First-principles data

transition-state theory on HSE06-D3(BJ)//r2SCAN+rVV10 predicts that benzaldehyde adsorbed on non-crystalline Si$_3$N$_4$ with 4.3 surface NH$_2$ and 4.3 surface NH per square nanometer (1.16 nm² supercell, gas pressure 10 Pa) (remark: not checked against measurements; one patch of a glass that a learned potential made; the slab has a lower form) has a log10 of the equilibrium fractional coverage by the intact molecule at 250 °C, ignoring reactions of -5.4. transition-state theory on r2SCAN+rVV10 gives tetrakis(tert-butoxo)hafnium adsorbed on clean W(110) (1.48 nm² supercell, gas pressure 10 Pa) a log10 of the equilibrium fractional coverage by the intact molecule at 250 °C, ignoring reactions of 0.0.